Computed values

DFT-PBE run on CdZnS2 (P3m1), (11-20) surface, 4.0 Å film finished: surface energy per unit area = 0.2 J m⁻²
DFT-PBE run on YScInN3 (Imm2, orthorhombic), (010) facet, film thickness 7.1 Å finished: calculated lowest direct band-gap energy E_dir = 1.374 eV
DFT-HSE06 run on InGa2PAs2 (P3m1, trigonal), (11-20) facet, film thickness 4.0 Å finished: calculated electronic band gap = 2.4 eV
WC run on Rh2Co2NiPtAl6 (Imm2, orthorhombic) (remark: doubtful: it includes the strain energy of another functional's geometry) finished: formation energy referenced to the Immm phases of RhCoNiAl3 and RhCoPtAl3 = 7.109 meV per atom
CHGNet 0.3.0 (machine-learned potential) run on α-CuInSe2, (110) facet, film thickness 6.2 Å finished: surface energy per unit area = 0.2 J m⁻²
r²SCAN+SOC run on B2 ScAl, In at the Al position, substitution level 1/16 finished: N(E) within ~0.4 eV of EF = 0.468 states/eV per atom
optB88-vdW run on ordered Cd0.25Hg0.25Zn0.5S (P3m1, trigonal), neutral Cd-on-Hg antisite, 32-atom host supercell, chemical potentials taken from the elemental phases (remark: doubtful: it includes the strain energy of another functional's geometry) finished: defect formation energy = -1.2 eV
DFT-r2SCAN run on La2SnS5 (Pbam, orthorhombic), Ga at the Sn position, substitution level 1/4 (remark: doubtful) finished: N(E) within ~0.4 eV of EF = 0.143 states/eV per atom
r²SCAN+SOC run on Nb4CN2 (I-4m2, tetragonal) finished: N(E) within ~0.2 eV of EF = 0.439 states/eV per atom
DFT (LDA) run on Ga4Al3As7 (R3m, rhombohedral), neutral As vacancy defect (site 6 of 7), 56-atom host supercell, chemical potentials taken from the elemental phases (remark: doubtful: it includes the strain energy of another functional's geometry) finished: defect formation energy = 4.0 eV
LAK run on Ag2LiCl2Br (P3m1) (remark: doubtful: it includes the strain energy of another functional's geometry) finished: enthalpy of formation = -1.2 eV/atom
PBE+D3(BJ) run on ordered PbSn0.5Si0.5Cl6 (C2, monoclinic) finished: mean bond length at the Si site for 6-fold coordination = 2.241 Å, mean bond length at the Sn site for 6-fold coordination = 2.472 Å
WC run on ordered Ta0.5Nb0.5N (Imm2, orthorhombic), (100) facet, film thickness 5.9 Å finished: N(E) within ~0.2 eV of EF = 0.615 states/eV per atom
DFT-PBEsol run on ordered PtGe0.5Si0.5, (100)-cut slab, thickness t ≈ 7 Å (ordered-cell indices) finished: calculated electronic band gap = 0.0 eV
DFT-PBE run on Pd6GeSi2 (P3, trigonal), Al at the Si position (site 1 of 2), substitution level 1/6 finished: substitution energy E_sub = -0.4 eV
DFT-PBEsol run on WMoNi4 (C2/m), (100) surface, 3.8 Å film finished: N(E) within ~0.2 eV of EF = 1.873 states/eV per atom
DFT-PBEsol run on Ga2AlAs3 (P3m1, trigonal), (11-20) facet, film thickness 6.0 Å finished: conduction band minimum below the vacuum level = 5.0 eV
DFT-HSE06 run on CdIn4As4S (R3m, rhombohedral), (11-20) facet, film thickness 4.3 Å finished: conduction band minimum below the vacuum level = 3.4 eV
PW91 run on Pd3Zn (P63/mmc, hexagonal), (0001) facet, film thickness 6.8 Å (remark: doubtful: it includes the strain energy of another functional's geometry) finished: surface energy per unit area = 1.2 J m⁻²
DFT-PBEsol run on PdIn (R-3m), Cd substituting for In, 1 in 16 finished: lattice parameter a = 3.103 Å, length of lattice vector c = 12.74 Å, average of the 12 shortest interatomic distances from the doping site = 2.939 Å, relative change in volume per atom = -0.323 %
DFT-HSE06 run on Cs2ReCl6 (Fm-3m, cubic) (remark: doubtful: the run may have ended in a false, metastable or unconverged electronic or spin state) finished: calculated largest spacing between adjacent energy levels near the Fermi level = 1.488 eV, calculated energy separation between the highest filled and lowest empty states = 1.488 eV, largest local magnetic moment (spin contribution) = 1.879 μ_B
rev-vdW-DF2 run on orthorhombic SnSe (Pnma, orthorhombic), 2D sheet, 1L finished: mean nearest-neighbor separation = 2.725 Å, z_max − z_min of the atomic positions = 2.805 Å, lattice parameter a = 4.264 Å, b = 4.367 Å
rev-vdW-DF2 run on PdPtGeSi (Pmn21), (100) surface, 3.6 Å film (remark: doubtful: it includes the strain energy of another functional's geometry) finished: surface energy per unit area = 1.2 J m⁻²
GFN1-xTB (tight binding) run on ordered Ge0.5Si2Sn0.5C2 (Cm, monoclinic) finished: N(E) within ~0.4 eV of EF = 0.092 states/eV per atom
DFT-PBE run on ordered GaAs0.25Sb0.75 (R3m, rhombohedral) finished: N(E) within ~0.4 eV of EF = 0.054 states/eV per atom
DFT-PBE run on LiAg3Cl4 (C2/m, monoclinic) finished: minimum nearest-neighbour distance = 2.654 Å
WC run on B1 YN finished: bulk elastic modulus = 170 GPa
DFT-PBE run on Rh, (111) film, about 11 Å thick, with Ir for the outermost Rh finished: N(E) within ~0.2 eV of EF = 1.355 states/eV per atom
PBE0@PBE run on GeSi2N4 (P21/m, monoclinic), (010) facet, film thickness 4.4 Å finished: E_vac − E_VBM = 7.2 eV
DFT-PBE run on Ti2AlAs (Imm2, orthorhombic), (100) facet, film thickness 3.4 Å finished: workfunction = 4.0 eV
HSE06@PBE run on monoclinic ZrO2, (010) facet, film thickness 5.2 Å finished: E_vac − E_VBM = 5.0 eV
mBJ run on ordered Sn0.5Si0.25Ge0.25O2 (P1, triclinic) (remark: doubtful) finished: reciprocal of the direction-averaged inverse hole effective mass = 3.711 m_e